Relaxed structures from a DFT study of Pt(MeCp)Me3 adsorbed on hydroxylated bixbyite In2O3(111), with 3.4 bridging OH per nm²

They can include metastable forms and reference structures, such as a clean host or a free molecule. Learned potentials proposed many of the starting structures, and made any amorphous part.

A slab (C9H28In48O78Pt), relaxed in r2SCAN+rVV10 with the first 49 atoms held:
164
Lattice="14.3236 0 0 -7.1618 12.4046 0 0 0 32" pbc="T T F"
H 4.276 0.312 5.001
H 11.913 3.546 5
H 5.291 8.563 5
H 0.086 6.326 5.257
H -1.729 9.163 5.256
H 1.632 9.319 5.257
O 4.125 0.157 5.938
O 12.12 3.493 5.937
O 5.232 8.755 5.94
O -0.043 6.332 6.211
O 1.694 9.202 6.211
O -1.659 9.272 6.21
O 3.449 5.996 6.622
O -3.696 6.417 6.621
O 0.241 12.394 6.621
O 8.838 3.029 6.812
O 5.363 3.233 6.812
O 7.277 6.14 6.812
O 10.528 0.131 6.859
O 2.008 3.218 6.858
O 8.942 9.053 6.859
In -1.904 5.331 7.169
In 3.492 8.091 7.17
In -1.595 11.385 7.169
In 3.666 1.933 7.328
In 7.031 1.986 7.265
In 10.812 2.209 7.328
In 9.084 5.096 7.264
In 5.364 5.319 7.264
In 7 8.26 7.328
In -0.003 8.269 7.389
In 1.7 5.216 7.525
In -3.497 8.32 7.525
In 1.79 11.269 7.525
In 0.347 2.245 7.673
In -5.394 10.978 7.673
In 5.04 11.583 7.672
O 1.87 0.644 7.817
O 12.826 1.298 7.816
O 6.782 10.46 7.818
O -0.257 4.351 8.133
O 3.517 10.007 8.134
O -3.268 10.448 8.133
O 5.279 0.783 8.196
O 11.002 4.181 8.196
O 5.197 7.437 8.195
O -1.653 7.294 8.305
O 1.667 7.327 8.305
O -0.021 10.185 8.306
O 7.316 2.249 9.325
O 5.451 4.942 9.323
O 8.717 5.21 9.324
O 10.554 1.844 9.524
O 3.478 2.339 9.523
O 7.444 8.22 9.522
O 1.936 4.878 9.69
O -3.906 8.283 9.689
O 1.959 11.644 9.691
O 5.259 11.646 9.85
O 0.291 2.024 9.852
O -5.557 11.137 9.852
In 2.055 0.87 10.171
In 5.412 1.283 10.203
In 12.537 1.345 10.169
In 10.505 4.05 10.205
In 5.562 7.072 10.203
In 6.885 10.187 10.169
In -0.002 4.143 10.324
In -3.575 10.331 10.323
In 3.57 10.334 10.317
In 7.161 4.134 10.363
In 8.899 6.989 10.447
In 8.761 1.2 10.454
In 3.819 4.215 10.45
In 1.781 6.916 10.455
In -2.058 7.396 10.456
In 0.266 10.49 10.457
O -0.304 6.249 10.787
O 1.892 9.016 10.769
O -1.603 9.529 10.789
O 5.19 9.039 10.95
O -1.932 3.384 10.951
O -3.265 12.383 10.953
O 6.875 0.059 11.124
O 10.835 5.934 11.123
O 3.769 6.417 11.123
O 5.603 3.039 11.371
O 8.89 3.335 11.375
O 6.989 6.03 11.371
O 12.643 0.94 12.315
O 1.651 0.978 12.316
O 7.176 10.486 12.314
O 3.327 4.057 12.447
O 9.007 7.496 12.443
O 9.137 0.852 12.455
O 0.264 3.957 12.517
O -3.867 10.196 12.51
O 3.593 10.653 12.503
O 1.504 6.941 12.775
O -1.883 7.623 12.808
O 0.385 10.232 12.768
In 2.091 9.061 12.946
In -0.362 6.051 12.984
In -1.742 9.683 12.986
In -1.696 3.052 13.112
In 5.351 9.409 13.111
In -3.667 12.337 13.115
In 14.319 0.001 13.214
In 7.329 0.024 13.307
In 3.508 6.036 13.309
In 10.633 6.358 13.303
In 8.969 2.961 13.445
In 5.238 3.158 13.441
In 7.275 6.289 13.441
In 10.829 0.172 13.464
In 1.899 2.927 13.462
In 8.741 9.301 13.456
O -2.034 5.051 13.761
O 3.778 8.127 13.775
O -1.77 11.618 13.788
O 7.06 2.128 13.89
O 8.954 5.059 13.893
O 5.47 5.226 13.89
O 3.684 1.832 14.043
O 10.889 2.265 14.05
O 6.901 8.297 14.038
O 0.03 1.936 14.409
O -5.505 11.41 14.406
O 5.456 11.461 14.405
O -4.181 8.115 14.722
O 1.913 11.94 14.737
O 2.267 4.737 14.757
H -0.104 1.937 15.362
H 5.512 11.338 15.358
H -5.436 11.52 15.36
H 2.066 8.091 15.496
H 0.447 10.245 15.533
H 2.71 4.564 15.594
H -4.481 7.859 15.599
H 1.86 12.315 15.622
C 1.001 8.095 15.695
C 0.143 9.226 15.727
H -2.647 5.925 15.907
C 0.212 6.939 16.036
H 0.587 5.928 16.096
C -1.17 8.783 16.092
H -2.05 9.402 16.188
C -1.118 7.365 16.298
C -2.231 6.482 16.749
H -3.021 7.058 17.233
H -1.869 5.741 17.463
Pt 0.306 8.414 17.874
H 2.808 7.788 18.299
H 1.691 10.553 18.475
H -0.055 10.927 18.465
C 0.703 10.21 18.787
C 1.921 7.698 18.928
H 1.751 6.649 19.174
H -1.08 6.901 19.489
C -0.776 7.948 19.559
H -1.663 8.583 19.599
H 2.077 8.258 19.85
H 0.679 10.126 19.873
H -0.196 8.088 20.47

A slab (C9H28In48O78Pt), relaxed in r2SCAN+rVV10 with the first 49 atoms held:
164
Lattice="14.3236 0 0 -7.1618 12.4046 0 0 0 32" pbc="T T F"
H 4.276 0.312 5.001
H 11.913 3.546 5
H 5.291 8.563 5
H 0.086 6.326 5.257
H -1.729 9.163 5.256
H 1.632 9.319 5.257
O 4.125 0.157 5.938
O 12.12 3.493 5.937
O 5.232 8.755 5.94
O -0.043 6.332 6.211
O 1.694 9.202 6.211
O -1.659 9.272 6.21
O 3.449 5.996 6.622
O -3.696 6.417 6.621
O 0.241 12.394 6.621
O 8.838 3.029 6.812
O 5.363 3.233 6.812
O 7.277 6.14 6.812
O 10.528 0.131 6.859
O 2.008 3.218 6.858
O 8.942 9.053 6.859
In -1.904 5.331 7.169
In 3.492 8.091 7.17
In -1.595 11.385 7.169
In 3.666 1.933 7.328
In 7.031 1.986 7.265
In 10.812 2.209 7.328
In 9.084 5.096 7.264
In 5.364 5.319 7.264
In 7 8.26 7.328
In -0.003 8.269 7.389
In 1.7 5.216 7.525
In -3.497 8.32 7.525
In 1.79 11.269 7.525
In 0.347 2.245 7.673
In -5.394 10.978 7.673
In 5.04 11.583 7.672
O 1.87 0.644 7.817
O 12.826 1.298 7.816
O 6.782 10.46 7.818
O -0.257 4.351 8.133
O 3.517 10.007 8.134
O -3.268 10.448 8.133
O 5.279 0.783 8.196
O 11.002 4.181 8.196
O 5.197 7.437 8.195
O -1.653 7.294 8.305
O 1.667 7.327 8.305
O -0.021 10.185 8.306
O 7.312 2.249 9.325
O 5.446 4.943 9.325
O 8.711 5.21 9.322
O 10.554 1.844 9.524
O 3.478 2.338 9.524
O 7.443 8.219 9.522
O 1.938 4.879 9.689
O -3.907 8.285 9.691
O 1.962 11.643 9.69
O 0.291 2.023 9.851
O -5.555 11.136 9.852
O 5.26 11.647 9.851
In 2.055 0.87 10.17
In 5.413 1.28 10.205
In 12.537 1.346 10.171
In 10.501 4.046 10.202
In 5.558 7.073 10.204
In 6.887 10.187 10.168
In -0.001 4.141 10.319
In -3.572 10.331 10.327
In 3.57 10.336 10.319
In 7.157 4.134 10.363
In 8.898 6.987 10.447
In 8.759 1.2 10.451
In 3.817 4.213 10.454
In 1.784 6.922 10.452
In -2.063 7.399 10.457
In 0.269 10.491 10.457
O -0.296 6.252 10.772
O 1.892 9.02 10.778
O -1.597 9.541 10.79
O 5.191 9.041 10.948
O -1.932 3.387 10.953
O -3.267 12.382 10.952
O 6.88 0.056 11.125
O 10.827 5.926 11.117
O 3.763 6.42 11.127
O 5.6 3.038 11.374
O 8.884 3.333 11.37
O 6.984 6.031 11.372
O 12.649 0.943 12.317
O 1.652 0.979 12.317
O 7.182 10.485 12.313
O 9.142 0.853 12.448
O 9.005 7.494 12.444
O 0.263 3.963 12.509
O 3.323 4.062 12.452
O -3.862 10.193 12.521
O 3.598 10.656 12.509
O 1.494 6.957 12.799
O -1.907 7.618 12.752
O 0.394 10.227 12.8
In -0.369 6.057 12.954
In 2.1 9.065 12.958
In -1.729 9.682 12.992
In -1.693 3.061 13.115
In 5.36 9.415 13.107
In -3.664 12.342 13.114
In 0 0 13.215
In 7.34 0.021 13.315
In 3.501 6.036 13.316
In 10.626 6.342 13.298
In 8.966 2.96 13.44
In 5.238 3.157 13.444
In 7.27 6.29 13.441
In 10.836 0.181 13.461
In 1.894 2.931 13.464
In 8.749 9.295 13.462
O -2.022 5.064 13.779
O 3.791 8.124 13.764
O -1.767 11.636 13.767
O 7.061 2.128 13.894
O 8.945 5.054 13.886
O 5.465 5.227 13.894
O 3.679 1.839 14.048
O 10.891 2.276 14.042
O 6.905 8.3 14.044
O 0.03 1.942 14.407
O -5.504 11.405 14.41
O 5.463 11.462 14.406
O -4.18 8.072 14.741
O 2.241 4.749 14.758
O 1.934 11.999 14.752
H -0.101 1.954 15.361
H 5.523 11.342 15.36
H -5.439 11.519 15.364
H -1.573 6.744 15.521
H 9.043 0.055 15.596
H 2.674 4.567 15.599
H -4.496 7.807 15.611
H -2.261 9.338 15.629
C -0.898 7.568 15.708
C -1.257 8.951 15.739
H 3.101 8.856 15.8
H 1.063 6.537 16.008
C 0.488 7.453 16.008
C -0.071 9.685 16.087
C 1.006 8.778 16.244
H -0.005 10.757 16.193
C 2.413 9.111 16.614
H 2.511 10.174 16.833
H 2.732 8.539 17.489
Pt -0.642 8.288 17.882
H -1.605 5.913 18.388
H -2.916 7.12 18.45
H -2.32 10.159 18.577
C -1.889 6.904 18.748
C -1.52 9.666 19.131
H 1.064 6.949 19.352
H 1.4 8.701 19.445
H -0.777 10.406 19.433
C 0.618 7.938 19.466
H -1.823 6.922 19.835
H -1.937 9.194 20.02
H 0.099 7.989 20.422

A slab (C9H28In48O78Pt), relaxed in r2SCAN+rVV10 with the first 49 atoms held:
164
Lattice="14.3236 0 0 -7.1618 12.4046 0 0 0 32" pbc="T T F"
H 4.276 0.312 5.001
H 11.913 3.546 5
H 5.291 8.563 5
H 0.086 6.326 5.257
H -1.729 9.163 5.256
H 1.632 9.319 5.257
O 4.125 0.157 5.938
O 12.12 3.493 5.937
O 5.232 8.755 5.94
O -0.043 6.332 6.211
O 1.694 9.202 6.211
O -1.659 9.272 6.21
O 3.449 5.996 6.622
O -3.696 6.417 6.621
O 0.241 12.394 6.621
O 8.838 3.029 6.812
O 5.363 3.233 6.812
O 7.277 6.14 6.812
O 10.528 0.131 6.859
O 2.008 3.218 6.858
O 8.942 9.053 6.859
In -1.904 5.331 7.169
In 3.492 8.091 7.17
In -1.595 11.385 7.169
In 3.666 1.933 7.328
In 7.031 1.986 7.265
In 10.812 2.209 7.328
In 9.084 5.096 7.264
In 5.364 5.319 7.264
In 7 8.26 7.328
In -0.003 8.269 7.389
In 1.7 5.216 7.525
In -3.497 8.32 7.525
In 1.79 11.269 7.525
In 0.347 2.245 7.673
In -5.394 10.978 7.673
In 5.04 11.583 7.672
O 1.87 0.644 7.817
O 12.826 1.298 7.816
O 6.782 10.46 7.818
O -0.257 4.351 8.133
O 3.517 10.007 8.134
O -3.268 10.448 8.133
O 5.279 0.783 8.196
O 11.002 4.181 8.196
O 5.197 7.437 8.195
O -1.653 7.294 8.305
O 1.667 7.327 8.305
O -0.021 10.185 8.306
O 7.312 2.248 9.325
O 5.447 4.941 9.325
O 8.713 5.21 9.322
O 10.555 1.845 9.522
O 3.479 2.34 9.525
O 7.444 8.219 9.523
O 1.94 4.882 9.69
O -3.908 8.286 9.69
O 1.961 11.643 9.689
O 0.291 2.023 9.85
O -5.557 11.137 9.852
O 5.259 11.646 9.851
In 2.055 0.871 10.168
In 5.414 1.28 10.205
In 12.538 1.346 10.169
In 10.502 4.048 10.203
In 5.563 7.073 10.202
In 6.885 10.186 10.171
In -0.001 4.143 10.315
In -3.575 10.332 10.326
In 3.569 10.333 10.322
In 8.761 1.2 10.447
In 7.158 4.134 10.362
In 8.899 6.987 10.449
In 3.818 4.215 10.456
In 1.787 6.927 10.455
In -2.066 7.402 10.456
In 0.269 10.487 10.456
O -0.301 6.255 10.765
O 1.889 9.026 10.789
O -1.601 9.542 10.79
O -1.932 3.388 10.95
O 5.191 9.038 10.952
O -3.268 12.383 10.951
O 6.881 0.052 11.123
O 10.831 5.928 11.122
O 3.771 6.42 11.125
O 5.601 3.036 11.375
O 8.885 3.335 11.37
O 6.988 6.03 11.371
O 12.652 0.945 12.314
O 1.652 0.983 12.315
O 7.181 10.483 12.315
O 9.147 0.855 12.443
O 9.008 7.493 12.446
O 0.265 3.962 12.5
O 3.328 4.064 12.457
O -3.868 10.194 12.52
O 3.599 10.655 12.508
O 1.501 6.955 12.771
O -1.906 7.627 12.769
O 0.381 10.222 12.811
In -0.362 6.058 12.94
In 2.094 9.07 12.983
In -1.741 9.688 12.992
In -1.691 3.065 13.112
In 5.353 9.41 13.114
In -3.673 12.346 13.111
In 0.001 0.001 13.213
In 7.35 0.015 13.304
In 3.511 6.045 13.311
In 10.631 6.345 13.306
In 8.968 2.958 13.44
In 5.239 3.155 13.446
In 7.274 6.287 13.44
In 10.845 0.183 13.454
In 1.893 2.939 13.464
In 8.744 9.294 13.461
O -2.012 5.07 13.777
O 3.78 8.128 13.788
O -1.773 11.643 13.757
O 7.063 2.119 13.895
O 8.95 5.053 13.889
O 5.47 5.225 13.891
O 10.894 2.279 14.037
O 6.903 8.296 14.042
O 3.675 1.841 14.052
O 0.032 1.948 14.404
O -5.504 11.408 14.409
O 5.47 11.465 14.405
O 2.212 4.781 14.736
O 1.958 11.971 14.722
O -4.197 8.066 14.756
H -0.102 1.963 15.358
H -1.27 6.714 15.427
H 5.529 11.35 15.359
H -5.439 11.524 15.363
H 2.569 4.638 15.618
H 1.409 6.953 15.596
H 9.757 7.769 15.594
H 1.888 12.368 15.595
C -0.718 7.617 15.656
C 0.69 7.742 15.771
H -0.781 11.827 15.939
C -1.308 8.889 15.973
H -2.369 9.098 15.979
C 0.978 9.093 16.175
H 1.961 9.514 16.332
C -0.254 9.792 16.312
C -0.443 11.199 16.767
H 0.478 11.606 17.184
H -1.214 11.255 17.538
Pt -0.236 8.011 17.872
H -2.535 6.845 18.28
H -1.228 5.642 18.413
H 1.56 6.207 18.454
C -1.542 6.65 18.69
C 1.189 7.067 19.015
H 2.007 7.762 19.206
C -0.593 9.154 19.542
H -1.631 9.492 19.519
H 0.075 10.018 19.513
H -1.58 6.73 19.775
H 0.779 6.723 19.963
H -0.419 8.603 20.466

A slab (C9H28In48O78Pt), relaxed in r2SCAN+rVV10 with the first 49 atoms held:
164
Lattice="14.3236 0 0 -7.1618 12.4046 0 0 0 32" pbc="T T F"
H 4.276 0.312 5.001
H 11.913 3.546 5
H 5.291 8.563 5
H 0.086 6.326 5.257
H -1.729 9.163 5.256
H 1.632 9.319 5.257
O 4.125 0.157 5.938
O 12.12 3.493 5.937
O 5.232 8.755 5.94
O -0.043 6.332 6.211
O 1.694 9.202 6.211
O -1.659 9.272 6.21
O 3.449 5.996 6.622
O -3.696 6.417 6.621
O 0.241 12.394 6.621
O 8.838 3.029 6.812
O 5.363 3.233 6.812
O 7.277 6.14 6.812
O 10.528 0.131 6.859
O 2.008 3.218 6.858
O 8.942 9.053 6.859
In -1.904 5.331 7.169
In 3.492 8.091 7.17
In -1.595 11.385 7.169
In 3.666 1.933 7.328
In 7.031 1.986 7.265
In 10.812 2.209 7.328
In 9.084 5.096 7.264
In 5.364 5.319 7.264
In 7 8.26 7.328
In -0.003 8.269 7.389
In 1.7 5.216 7.525
In -3.497 8.32 7.525
In 1.79 11.269 7.525
In 0.347 2.245 7.673
In -5.394 10.978 7.673
In 5.04 11.583 7.672
O 1.87 0.644 7.817
O 12.826 1.298 7.816
O 6.782 10.46 7.818
O -0.257 4.351 8.133
O 3.517 10.007 8.134
O -3.268 10.448 8.133
O 5.279 0.783 8.196
O 11.002 4.181 8.196
O 5.197 7.437 8.195
O -1.653 7.294 8.305
O 1.667 7.327 8.305
O -0.021 10.185 8.306
O 7.316 2.251 9.323
O 5.449 4.944 9.324
O 8.715 5.211 9.324
O 10.555 1.845 9.524
O 3.478 2.339 9.523
O 7.444 8.219 9.523
O 1.936 4.88 9.69
O -3.909 8.282 9.688
O 1.965 11.644 9.69
O 0.291 2.023 9.852
O -5.558 11.137 9.851
O 5.259 11.646 9.852
In 2.056 0.87 10.169
In 5.413 1.283 10.203
In 12.537 1.345 10.171
In 10.504 4.049 10.204
In 5.559 7.073 10.204
In 6.885 10.186 10.171
In -0.001 4.142 10.322
In -3.577 10.33 10.318
In 3.57 10.332 10.324
In 7.16 4.135 10.362
In 3.818 4.215 10.45
In 8.761 1.201 10.452
In 1.783 6.921 10.456
In 8.898 6.988 10.452
In -2.064 7.394 10.453
In 0.276 10.49 10.455
O -0.301 6.252 10.782
O 1.897 9.014 10.782
O -1.599 9.533 10.771
O -1.931 3.386 10.952
O 5.192 9.039 10.952
O -3.265 12.38 10.951
O 6.878 0.06 11.121
O 10.833 5.93 11.124
O 3.765 6.418 11.127
O 5.603 3.039 11.371
O 8.888 3.335 11.373
O 6.988 6.032 11.371
O 12.647 0.942 12.317
O 1.651 0.975 12.315
O 7.18 10.482 12.316
O 3.325 4.059 12.444
O 9.012 7.491 12.45
O 9.144 0.853 12.451
O 0.264 3.959 12.516
O -3.864 10.19 12.508
O 3.596 10.652 12.515
O 1.491 6.949 12.801
O -1.897 7.629 12.789
O 0.393 10.241 12.757
In -0.372 6.056 12.967
In 2.09 9.057 12.974
In -1.731 9.69 12.951
In -1.694 3.057 13.114
In 5.355 9.406 13.114
In -3.666 12.335 13.113
In 7.159 12.403 13.216
In 7.338 0.022 13.306
In 3.506 6.036 13.316
In 10.632 6.347 13.313
In 8.968 2.959 13.443
In 5.238 3.157 13.441
In 7.273 6.287 13.442
In 10.835 0.176 13.464
In 1.901 2.922 13.456
In 8.75 9.296 13.461
O -2.029 5.06 13.769
O 3.788 8.121 13.773
O -1.768 11.619 13.776
O 7.061 2.125 13.89
O 8.949 5.053 13.894
O 5.47 5.224 13.891
O 3.686 1.829 14.038
O 10.891 2.271 14.048
O 6.909 8.296 14.045
O 0.034 1.938 14.41
O -5.497 11.403 14.405
O 5.463 11.464 14.409
O 2.278 4.726 14.742
O 1.921 11.966 14.745
O -4.184 8.083 14.758
H -0.097 1.936 15.364
H 5.526 11.347 15.363
H -5.42 11.509 15.359
H -0.848 10.174 15.5
H 2.658 4.571 15.612
H 9.758 7.808 15.598
H 1.851 12.375 15.613
C -0.376 9.218 15.694
H 1.785 9.753 15.699
H 0.097 4.892 15.795
C 1.027 8.983 15.789
H -2.106 7.814 15.933
C -1.037 7.971 15.96
C 1.232 7.614 16.129
C -0.053 6.98 16.223
H 2.189 7.129 16.241
H -1.382 5.358 16.648
C -0.314 5.55 16.565
H 0.171 5.28 17.507
Pt 0.099 8.664 17.893
H -1.821 10.38 18.332
H 1.136 10.953 18.625
H 2.377 9.669 18.671
C -1.43 9.56 18.938
C 1.348 9.925 18.926
H -2.219 8.827 19.115
H -0.484 6.619 19.393
C 0.248 7.419 19.52
H 1.255 6.998 19.556
H -1.087 9.953 19.894
H 1.214 9.836 20.003
H 0.046 7.939 20.455

A slab (C9H28In48O78Pt), relaxed in r2SCAN+rVV10 with the first 49 atoms held:
164
Lattice="14.3236 0 0 -7.1618 12.4046 0 0 0 32" pbc="T T F"
H 4.276 0.312 5.001
H 11.913 3.546 5
H 5.291 8.563 5
H 0.086 6.326 5.257
H -1.729 9.163 5.256
H 1.632 9.319 5.257
O 4.125 0.157 5.938
O 12.12 3.493 5.937
O 5.232 8.755 5.94
O -0.043 6.332 6.211
O 1.694 9.202 6.211
O -1.659 9.272 6.21
O 3.449 5.996 6.622
O -3.696 6.417 6.621
O 0.241 12.394 6.621
O 8.838 3.029 6.812
O 5.363 3.233 6.812
O 7.277 6.14 6.812
O 10.528 0.131 6.859
O 2.008 3.218 6.858
O 8.942 9.053 6.859
In -1.904 5.331 7.169
In 3.492 8.091 7.17
In -1.595 11.385 7.169
In 3.666 1.933 7.328
In 7.031 1.986 7.265
In 10.812 2.209 7.328
In 9.084 5.096 7.264
In 5.364 5.319 7.264
In 7 8.26 7.328
In -0.003 8.269 7.389
In 1.7 5.216 7.525
In -3.497 8.32 7.525
In 1.79 11.269 7.525
In 0.347 2.245 7.673
In -5.394 10.978 7.673
In 5.04 11.583 7.672
O 1.87 0.644 7.817
O 12.826 1.298 7.816
O 6.782 10.46 7.818
O -0.257 4.351 8.133
O 3.517 10.007 8.134
O -3.268 10.448 8.133
O 5.279 0.783 8.196
O 11.002 4.181 8.196
O 5.197 7.437 8.195
O -1.653 7.294 8.305
O 1.667 7.327 8.305
O -0.021 10.185 8.306
O 7.313 2.247 9.325
O 5.449 4.941 9.324
O 8.713 5.21 9.323
O 10.555 1.844 9.522
O 3.479 2.339 9.524
O 7.445 8.219 9.523
O 1.939 4.882 9.69
O -3.908 8.285 9.69
O 1.962 11.642 9.689
O 0.291 2.023 9.85
O -5.557 11.136 9.852
O 5.258 11.646 9.851
In 2.055 0.871 10.168
In 5.414 1.279 10.205
In 12.538 1.345 10.169
In 10.503 4.048 10.203
In 5.564 7.073 10.202
In 6.885 10.186 10.171
In -0.001 4.143 10.316
In -3.575 10.331 10.325
In 3.569 10.332 10.323
In 8.761 1.2 10.447
In 7.158 4.133 10.362
In 8.899 6.986 10.45
In 3.818 4.214 10.454
In 1.787 6.926 10.456
In -2.066 7.401 10.456
In 0.269 10.486 10.456
O -0.302 6.255 10.768
O 1.889 9.025 10.789
O -1.601 9.54 10.79
O -1.932 3.387 10.95
O 5.191 9.038 10.952
O -3.268 12.382 10.951
O 6.881 0.051 11.124
O 10.831 5.928 11.123
O 3.772 6.418 11.124
O 5.602 3.035 11.375
O 8.886 3.334 11.371
O 6.989 6.029 11.371
O 12.652 0.943 12.314
O 1.651 0.982 12.315
O 7.181 10.482 12.316
O 9.147 0.854 12.443
O 9.009 7.492 12.446
O 0.265 3.963 12.502
O 3.329 4.062 12.455
O -3.868 10.193 12.519
O 3.599 10.653 12.509
O 1.503 6.952 12.77
O -1.906 7.627 12.774
O 0.38 10.221 12.811
In -0.363 6.059 12.945
In 2.093 9.068 12.985
In -1.742 9.688 12.989
In -1.691 3.063 13.111
In 5.353 9.409 13.114
In -3.674 12.344 13.111
In 0 0 13.214
In 7.35 0.014 13.305
In 3.513 6.042 13.308
In 10.631 6.345 13.308
In 8.968 2.957 13.44
In 5.239 3.154 13.445
In 7.274 6.286 13.44
In 10.844 0.181 13.455
In 1.893 2.937 13.463
In 8.744 9.294 13.461
O -2.015 5.066 13.775
O 3.781 8.126 13.787
O -1.773 11.639 13.76
O 7.063 2.118 13.894
O 8.95 5.052 13.89
O 5.471 5.223 13.891
O 10.894 2.277 14.038
O 6.903 8.295 14.043
O 3.676 1.839 14.05
O 0.033 1.946 14.404
O -5.503 11.407 14.409
O 5.469 11.463 14.405
O 2.22 4.774 14.738
O 1.956 11.969 14.724
O -4.2 8.067 14.758
H -0.102 1.96 15.358
H 5.529 11.348 15.36
H -5.436 11.523 15.363
H -1.208 6.603 15.478
H 2.587 4.624 15.616
H 1.469 6.905 15.572
H 9.746 7.766 15.591
H 1.887 12.373 15.594
C -0.669 7.521 15.683
C 0.739 7.681 15.754
H -0.804 11.736 15.916
C -1.277 8.784 16.004
H -2.341 8.973 16.031
C 1.01 9.042 16.128
H 1.987 9.487 16.252
C -0.236 9.715 16.297
C -0.445 11.121 16.745
H 0.474 11.547 17.147
H -1.206 11.169 17.525
Pt -0.12 7.959 17.879
H 1.6 6.063 18.395
H -2.433 6.883 18.429
H -1.161 5.64 18.534
C -1.429 6.665 18.796
C 1.326 6.964 18.948
H 2.198 7.61 19.051
C -0.335 9.14 19.547
H 0.357 9.98 19.461
H -1.36 9.513 19.581
H 0.97 6.679 19.937
H -1.411 6.775 19.879
H -0.123 8.599 20.469

A slab (C9H28In48O78Pt), relaxed in r2SCAN+rVV10 with the first 49 atoms held:
164
Lattice="14.3236 0 0 -7.1618 12.4046 0 0 0 32" pbc="T T F"
H 4.276 0.312 5.001
H 11.913 3.546 5
H 5.291 8.563 5
H 0.086 6.326 5.257
H -1.729 9.163 5.256
H 1.632 9.319 5.257
O 4.125 0.157 5.938
O 12.12 3.493 5.937
O 5.232 8.755 5.94
O -0.043 6.332 6.211
O 1.694 9.202 6.211
O -1.659 9.272 6.21
O 3.449 5.996 6.622
O -3.696 6.417 6.621
O 0.241 12.394 6.621
O 8.838 3.029 6.812
O 5.363 3.233 6.812
O 7.277 6.14 6.812
O 10.528 0.131 6.859
O 2.008 3.218 6.858
O 8.942 9.053 6.859
In -1.904 5.331 7.169
In 3.492 8.091 7.17
In -1.595 11.385 7.169
In 3.666 1.933 7.328
In 7.031 1.986 7.265
In 10.812 2.209 7.328
In 9.084 5.096 7.264
In 5.364 5.319 7.264
In 7 8.26 7.328
In -0.003 8.269 7.389
In 1.7 5.216 7.525
In -3.497 8.32 7.525
In 1.79 11.269 7.525
In 0.347 2.245 7.673
In -5.394 10.978 7.673
In 5.04 11.583 7.672
O 1.87 0.644 7.817
O 12.826 1.298 7.816
O 6.782 10.46 7.818
O -0.257 4.351 8.133
O 3.517 10.007 8.134
O -3.268 10.448 8.133
O 5.279 0.783 8.196
O 11.002 4.181 8.196
O 5.197 7.437 8.195
O -1.653 7.294 8.305
O 1.667 7.327 8.305
O -0.021 10.185 8.306
O 7.312 2.249 9.325
O 5.445 4.943 9.325
O 8.71 5.21 9.322
O 10.554 1.843 9.524
O 3.478 2.338 9.524
O 7.443 8.219 9.522
O 1.938 4.879 9.689
O -3.907 8.285 9.691
O 1.962 11.643 9.69
O 0.291 2.023 9.852
O -5.555 11.136 9.852
O 5.26 11.647 9.851
In 2.055 0.87 10.17
In 5.413 1.28 10.204
In 12.537 1.346 10.171
In 10.501 4.045 10.202
In 5.558 7.072 10.204
In 6.887 10.187 10.168
In -0.001 4.141 10.319
In -3.572 10.331 10.328
In 3.57 10.336 10.319
In 7.156 4.134 10.363
In 8.898 6.987 10.447
In 8.759 1.2 10.451
In 3.817 4.213 10.454
In 1.784 6.922 10.452
In -2.063 7.399 10.457
In 0.268 10.491 10.457
O -0.296 6.252 10.773
O 1.892 9.02 10.778
O -1.597 9.541 10.79
O 5.191 9.041 10.948
O -1.932 3.387 10.953
O -3.267 12.382 10.952
O 6.88 0.056 11.125
O 10.827 5.926 11.117
O 3.763 6.42 11.127
O 5.6 3.038 11.374
O 8.885 3.333 11.37
O 6.984 6.031 11.372
O 12.649 0.943 12.317
O 1.652 0.98 12.317
O 7.182 10.485 12.313
O 9.142 0.853 12.448
O 9.005 7.494 12.444
O 0.263 3.963 12.51
O 3.323 4.061 12.452
O -3.862 10.193 12.522
O 3.598 10.657 12.509
O 1.494 6.957 12.8
O -1.907 7.617 12.752
O 0.394 10.228 12.8
In -0.369 6.057 12.955
In 2.1 9.065 12.958
In -1.728 9.682 12.993
In -1.694 3.061 13.115
In 5.361 9.415 13.107
In -3.664 12.342 13.114
In 0 0 13.215
In 7.34 0.022 13.315
In 3.5 6.036 13.315
In 10.626 6.342 13.298
In 8.966 2.96 13.44
In 5.238 3.157 13.444
In 7.27 6.29 13.441
In 10.836 0.181 13.461
In 1.893 2.931 13.464
In 8.749 9.295 13.462
O -2.023 5.064 13.779
O 3.791 8.124 13.762
O -1.767 11.637 13.767
O 7.062 2.128 13.895
O 8.945 5.054 13.886
O 5.465 5.227 13.894
O 3.678 1.839 14.048
O 10.891 2.276 14.043
O 6.905 8.3 14.044
O 0.03 1.942 14.407
O -5.504 11.405 14.41
O 5.463 11.462 14.406
O -4.18 8.072 14.741
O 2.242 4.749 14.758
O 1.934 11.998 14.753
H -0.101 1.954 15.361
H 5.523 11.341 15.36
H -5.439 11.519 15.364
H -1.599 6.749 15.523
H 9.045 0.055 15.597
H 2.677 4.566 15.598
H -4.497 7.806 15.611
H -2.262 9.352 15.626
C -0.916 7.568 15.708
C -1.261 8.955 15.736
H 3.096 8.821 15.796
H 1.034 6.517 16.012
C 0.468 7.439 16.008
C -0.068 9.677 16.082
C 1 8.76 16.242
H 0.009 10.748 16.188
C 2.41 9.08 16.61
H 2.516 10.143 16.829
H 2.726 8.508 17.486
Pt -0.652 8.29 17.88
H -1.728 5.964 18.382
H -2.98 7.232 18.442
H -2.226 10.244 18.592
C -1.965 6.966 18.743
C -1.452 9.704 19.141
H 0.977 6.848 19.34
H 1.419 8.576 19.434
H -0.671 10.4 19.447
C 0.592 7.862 19.457
H -1.9 6.98 19.83
H -1.893 9.249 20.027
H 0.081 7.944 20.416
